Calculated properties

We ran r2SCAN meta-GGA on δ-TiH2 in Fm-3m (remark: the magnetic order is undecided) and found that its maximum on-site magnetic moment is 0.14 μ_B, its saturation magnetization is 0.12 T, its absolute value of the spin polarization at EF is 11 % and its magnetic energy difference ΔE = E_other − EFM (lowest-energy other order) is 2 meV per magnetic atom.
When ScMoGaC in P63mc is calculated with r2SCAN meta-GGA (remark: the magnetic order is undecided), the maximum on-site magnetic moment is 0.08 μ_B, the saturation magnetization is 0.02 T, the absolute value of the spin polarization at EF is 9 % and the magnetic energy difference ΔE = E_other − EFM (lowest-energy other order) is 1 meV per magnetic atom.
When Nb2AlB2 in Cmmm is calculated with r2SCAN meta-GGA (remark: the magnetic order is undecided), the maximum on-site magnetic moment is 0.11 μ_B, the saturation magnetization is 0.08 T, the absolute value of the spin polarization at EF is 6 % and the magnetic energy difference ΔE = E_other − EFM (lowest-energy other order) is 1.4 meV per magnetic atom.
We ran r2SCAN+rVV10 on BrCrSe in I4₁md, no. 109 and found that its maximum on-site magnetic moment is 2.96 μ_B, its saturation magnetization is 0.51 T and its magnetic energy difference ΔE = E_other − EFM (lowest-energy other order) is 20 meV per magnetic atom.
We ran r2SCAN+rVV10 on Ca₃GeN in Pm3̄m, no. 221 (remark: the magnetic order is undecided) and found that its maximum on-site magnetic moment is 0.26 μ_B, its saturation magnetization is 0.05 T, its absolute value of the spin polarization at EF is 44 % and its magnetic energy difference ΔE = E_other − EFM (lowest-energy other order) is 4 meV per magnetic atom.
We ran r2SCAN meta-GGA on B₂CaNi₂ in I4/mmm, no. 139 (remark: the magnetic order is undecided) and found that its maximum on-site magnetic moment is 0.18 μ_B, its saturation magnetization is 0.08 T, its absolute value of the spin polarization at EF is 16 % and its magnetic energy difference ΔE = E_other − EFM (lowest-energy other order) is -0.1 meV per magnetic atom.
We ran r2SCAN meta-GGA on FOTi in Pmn2₁, no. 31 and found that its maximum on-site magnetic moment is 0.67 μ_B, its saturation magnetization is 0.34 T and its magnetic energy difference ΔE = E_other − EFM (lowest-energy other order) is 1 meV per magnetic atom.
When BaCsGaNi in Cmcm, no. 63 is calculated with r2SCAN meta-GGA, the maximum on-site magnetic moment is 0.05 μ_B, the saturation magnetization is 0.02 T and the absolute value of the spin polarization at EF is 27 %.
When AuNi₄Sc in F4̄3m, no. 216 is calculated with r2SCAN meta-GGA (remark: the magnetic order is undecided), the maximum on-site magnetic moment is 0.38 μ_B, the saturation magnetization is 0.19 T, the absolute value of the spin polarization at EF is 61 % and the magnetic energy difference ΔE = E_other − EFM (lowest-energy other order) is 1 meV per magnetic atom.
When LiMnO₄Sm in I4mm, no. 107 is calculated with r2SCAN meta-GGA (remark: 4f moments left out), the maximum on-site magnetic moment is 2.30 μ_B, the saturation magnetization is 0.00 T and the magnetic energy difference ΔE = E_other − EFM (lowest-energy other order) is -6 meV per magnetic atom.
We ran r2SCAN meta-GGA on antiperovskite Co₃NSn and found that its maximum on-site magnetic moment is 1.14 μ_B, its saturation magnetization is 0.74 T, its absolute value of the spin polarization at EF is 14 % and its magnetic energy difference ΔE = E_other − EFM (lowest-energy other order) is 34 meV per magnetic atom.
When Sb₃SeTi₂Zr₃ in P6₃/mcm, no. 193 is calculated with r2SCAN meta-GGA, the maximum on-site magnetic moment is 0.55 μ_B, the saturation magnetization is 0.00 T, the absolute value of the spin polarization at EF is 0.0 % and the magnetic energy difference ΔE = E_other − EFM (lowest-energy other order) is -6.9 meV per magnetic atom.
When LiNi2FeO4 in I4/mmm is calculated with HSE06 hybrid DFT, the maximum on-site magnetic moment is 4.00 μ_B, the saturation magnetization is 0.00 T and the magnetic energy difference ΔE = E_other − EFM (lowest-energy other order) is -116 meV per magnetic atom.
When GeYZr in I4/mmm, no. 139 is calculated with r2SCAN meta-GGA, the maximum on-site magnetic moment is 0.19 μ_B, the saturation magnetization is 0.12 T, the absolute value of the spin polarization at EF is 4 % and the magnetic energy difference ΔE = E_other − EFM (lowest-energy other order) is 11.8 meV per magnetic atom.
When La₄Si₃ in C2/c, no. 15 is calculated with r2SCAN meta-GGA (remark: the magnetic order is undecided), the maximum on-site magnetic moment is 0.22 μ_B, the saturation magnetization is 0.16 T, the absolute value of the spin polarization at EF is 16 % and the magnetic energy difference ΔE = E_other − EFM (lowest-energy other order) is 3 meV per magnetic atom.
When Br₆Cs₂SnV in Fm3̄m, no. 225 is calculated with r2SCAN+U+rVV10, the maximum on-site magnetic moment is 2.59 μ_B, the saturation magnetization is 0.00 T and the magnetic energy difference ΔE = E_other − EFM (lowest-energy other order) is -2.9 meV per magnetic atom.